Computed values

When Ca2PdAuAl4 in Amm2 is calculated with r2SCAN, the unscreened Drude plasma energy is 4.63 eV, the minimum principal-axis bare plasma energy ħω_p,min is 4.11 eV, the lowest plasmon frequency is 13.40 eV, the negative of the ratio of the real to the imaginary part of the permittivity at 633 nm is 0.03, the solar absorptance of an opaque sample is 41 % and the visible light transmission (VLT) through a 10 nm film is 29 %.